Q: What does r²SCAN give for the iodine(V) oxide (011) surface (P21/c, No. 14)?
A: The E_surf is 0.30 J/m^2.

Q: What does r²SCAN give for the Ba2AsN3 (110) surface (Cmcm, No. 63) (remark: perhaps lowered by a distortion)?
A: The E_surf is 0.67 J/m^2.

Q: What does r²SCAN give for the Ti3BO (120) surface (Pnma, No. 62)?
A: The E_surf is 2.58 J/m^2.

Q: What does r2SCAN+rVV10 give for the MgSn3Te4 (310) surface (Pm-3m, No. 221)?
A: The E_surf is 0.40 J/m^2.

Q: What does r²SCAN give for the (221) surface of LiMn2Al (F-43m)?
A: The E_surf is 1.55 J/m^2.

Task: estimate the r²SCAN result for the K2GeH6 (551) surface (Fm-3m, No. 225).
Answer: E_surf 0.18 J/m^2

Q: What does PBEsol give for the (110) surface of NbVMn4 (F-43m) (no spin)?
A: The E_surf is 3.33 J/m^2.

Task: estimate the r²SCAN result for the NaBaOsReO6 (111) surface (F-43m, No. 216).
Answer: E_surf 1.23 J/m^2

Q: What does r²SCAN give for the (100) surface of Zn3Fe2SiS8 (Pc) (remark: perhaps lowered by a distortion)?
A: The E_surf is 0.54 J/m^2.

Task: estimate the r²SCAN result for the Cs4(CN)Br3 (131) surface (Aem2, No. 39).
Answer: E_surf 0.16 J/m^2

Task: estimate the r2SCAN+rVV10 result for the CdZnTe2 (110) surface (I-42d, No. 122).
Answer: E_surf 0.40 J/m^2

Task: estimate the r²SCAN result for the Li2Pb2S3 (20-1) surface (C2/m, No. 12).
Answer: E_surf 0.23 J/m^2